Calculated properties

| Compound | Case | Theory | Remark | Result |
|---|---|---|---|---|
| low-cristobalite SiO2 (101) facet terminated by single silanols at 4.9/nm² | C atom (in a molecule with no bond to the surface; bonded to 2 H and 2 C; one of 2 alike) of intact adsorbed trimethyl(pyrrolidino)silane, coverage 0.61 per nm² | PBEsol ΔSCF on r²SCAN+rVV10 geometries | its lab check passed, but had no case like this | C 1s XPS binding energy referred to the vacuum level of the surface before adsorption and calibrated to a single measured peak 290.41 eV |
| Ru(0001)-(1×1)-H with H in all fcc hollows | C atom (in C11H24HfN3, which has no bond to the surface; bonded to 3 H and N; 3.9 Å above the adsorbate-free surface's top heavy atom) of reacted HfCp(NMe2)3 (turned into C11H24HfN3 (with H from the slab, with no bond to the surface)), coverage 0.99 per nm² | RPBE ΔSCF on r²SCAN+rVV10 geometries | its lab check passed, but had no case like this; other products may be lower; the hole is probably overscreened in this small cell; a charge-transfer final state, so the main line may lie higher | binding energy of the C 1s photoemission line (zero at the Fermi level, calibrated using one measured line) 286.38 eV |
| bare Mo(110) | C atom (in C6H18HfN3; bonded to 3 H and N; C-N 1.47 Å; one of 5 alike) of the adsorbed product of the step Hf(NMe2)4 → Hf(NMe2)3* + NMe2*, coverage 0.89 per nm² | PBEsol ΔSCF on r²SCAN+rVV10 geometries | its lab check passed, but had no case like this; the product may have lower forms | binding energy of the C 1s photoemission line (zero at the Fermi level, calibrated using one measured line) 285.52 eV |
| hydroxylated m-HfO2(001) slab with 7.6 bridge-bonded OH per nm² of surface | C atom (in C5H7O2; bonded to H and 2 C) of reacted acetylacetone (enol) (split into C5H7O2 (on Hf) and H (on O)), coverage 0.95 per nm² | HSE06 ΔSCF on r²SCAN+rVV10 geometries | its lab check passed, but had no case like this; other products may be lower | C 1s XPS binding energy referred to the vacuum level of the surface before adsorption and calibrated to a single measured peak 289.09 eV |